a-HfO<sub>2</sub> functionalized with OH at 6.7 groups/nm², surface O atom (bonded to 4 Hf; 3.5 Å below the surface's top heavy atom) | r²SCAN+rVV10 (remark: one small patch, and a learned potential made the glass) | smallest bonded O–Hf distance: 2.08 Å | longest O–Hf bond: 2.68 Å